formula  case  theory  Bader atomic charge of Al [e]  Σq_Bader over the ligands [e]  Al atom outward displacement [Å]  shortest bond length between the Al atom and the surface [Å]  CN of Al to the surface (remaining bonds, excluding ligands)
α-AlF$_3$(01$\bar{1}$2) with an added AlF$_3$ monomer  added Al atom (originally bonded to 5 F) carrying 1 TMEDA (TMEDA = tetramethylethylenediamine), 1.92 nm² cell  r²SCAN+rVV10  2.59  0.14  0.65  1.75  2